{"formula": "wet-etch step in which aqueous HF₂⁻ breaks the Si-H bond of the silicon model cluster Si(SiH₃)₃-H", "case": "without additional explicit water molecules, etchant 1 mol L⁻¹, associative route", "xc": "DLPNO-CCSD(T)/CBS//B3LYP-D4 plus ωB97M-V/SMD solvation", "remark": "this method missed its lab check; the change with temperature is unreliable; with so few waters the barrier may be far off", "log₁₀(k_TST/s⁻¹) per bond (80 °C, [etchant] = 1 M)": -1.1}
{"formula": "H₃PO₄-assisted hydrolysis of the Si–N bond in the silicon oxynitride cluster model Si(OSiH₃)(NH₂)₂-NHSiH₃ in aqueous solution", "case": "3 extra explicit H2O, [etchant] = 1 M, associative pathway", "xc": "LC-ωPBE-D3(BJ)/SMD//B3LYP-D4", "remark": "this method missed its lab check; the change with temperature is unreliable; probably overstates the barrier, as another protonated group would leave first; another of the molecules may react from a side branch more easily; ωB97M-V's Si-N barriers are far below those from measured etch rates", "log₁₀(k_TST/s⁻¹) per bond (80 °C, [etchant] = 1 M)": 3.0, "log₁₀(k_TST/s⁻¹) per bond (160 °C, [etchant] = 1 M)": 4.7}
{"formula": "the aqueous cleavage of the Hf-O bond of Hf(OH)3-OHf(OH)3 (a cluster model of HfO2) by water", "case": "1 further explicit water, in pure water, hydrolysis", "xc": "r2SCAN-D4/SMD//B3LYP-D4", "remark": "this method missed its lab check; the change with temperature is unreliable; the metal has fewer neighbors than in many solids, so may react far more easily than its film; the metal may hold too few waters; ωB97M-V's barriers on metals are below measured ones; forms with a further bridge, which can be much lower, were left out", "log₁₀(k_TST/s⁻¹) per bond (pure H₂O, 80 °C)": 6.6, "log₁₀(k_TST/s⁻¹) per bond (pure H₂O, 160 °C)": 7.8}
{"formula": "Si-O bond-breaking step in wet etching of low-k SiCOH (modeled by the Si(CH₃)(OH)₂-OSi(OH)₃ cluster) by aqueous H₂F₃⁻", "case": "3 extra explicit H2O, [etchant] = 1 M, associative pathway", "xc": "LC-ωPBE-D3(BJ)/SMD//B3LYP-D4", "remark": "this method missed its lab check; the change with temperature is unreliable", "log₁₀(k_TST/s⁻¹) per bond (80 °C, [etchant] = 1 M)": 1.1}